Simulation summary

r²SCAN on HSE06 geometries gives a tungsten atom occupying a hafnium lattice site paired with a carbon atom occupying an oxygen lattice site in m-hafnia (charge -2, spin 1, on the O site with 4 Hf at a mean 2.20 Å, about C1 symmetry, nucleus: C with 1 W at 2.04 Å and 3 Hf at 2.10 to 2.17 Å, part of the defect, 2.04 Å from the atom with the most spin) a Voronoi spin population of the atom of 0.089 electrons.